* MoTeSe2 (P-6m2): r2SCAN+rVV10 magnetization M 0.0 μ_B/atom
* RbCd(NO2)3 (R3): DFT-r2SCAN magnetization M 0.0 μ_B/atom